tetragonal NaAgHgO2 (I4mm) by DFT (r2SCAN) → density of states within about 0.2 eV of the Fermi energy 0.091 states/eV per atom
orthorhombic Ta2AsP (Imm2), +0.75% axial strain in the [100] direction by DFT-PBEsol (remark: doubtful) → density of states within about 0.2 eV of the Fermi energy 0.141 states/eV per atom
tetragonal TiAl (P4/mmm), keeping the MnAl lattice by DFT-PBEsol → density of states within about 0.2 eV of the Fermi energy 0.796 states/eV per atom, average band velocity magnitude at EF 3.993 10⁵ m/s, polarization-averaged intraband plasma energy 5.506 eV, basal-plane Drude plasma energy ħω_p 5.746 eV, intraband plasma energy for polarisation parallel to the c axis 4.992 eV, ρ × λ (directional average) 7.361 10⁻¹⁶ Ω m²
rhombohedral CuBiSe2 (R-3m) by revPBE+D3(BJ) → density of states within about 0.2 eV of the Fermi energy 0.160 states/eV per atom, average band velocity magnitude at EF 5.060 10⁵ m/s
tetragonal MoGeNi (I4mm) by optB86b-vdW → density of states within about 0.2 eV of the Fermi energy 0.641 states/eV per atom, average band velocity magnitude at EF 2.579 10⁵ m/s
orthorhombic TiTaNbMo3 (Cmm2) by DFT (r2SCAN) → density of states within about 0.2 eV of the Fermi energy 0.921 states/eV per atom
cubic MoW3 (Fm-3m) by LDA (VWN) → density of states within about 0.2 eV of the Fermi energy 0.532 states/eV per atom
tetragonal Hf2Ge2PI (P4mm) by optB86b-vdW (remark: doubtful) → density of states within about 0.2 eV of the Fermi energy 0.212 states/eV per atom
NiAs-type MoN by DFT (r2SCAN) → density of states within about 0.2 eV of the Fermi energy 0.443 states/eV per atom, average band velocity magnitude at EF 7.305 10⁵ m/s
hexagonal ZrNbN2 (P-6m2), +1% (0001) biaxial strain by WC+SOC → density of states within about 0.2 eV of the Fermi energy 0.418 states/eV per atom, average band velocity magnitude at EF 4.145 10⁵ m/s
merenskyite (PdTe2), -3% (0001) biaxial strain by DFT (r2SCAN) → density of states within about 0.2 eV of the Fermi energy 0.476 states/eV per atom, elastic strain energy 18.36 meV per atom, mean biaxial stress (tension positive) -3.984 GPa
NbS2, 2D form by DFT (r2SCAN) → density of states within about 0.2 eV of the Fermi energy 0.939 states/eV per atom, average in-plane Young's modulus of the sheet 93.04 N/m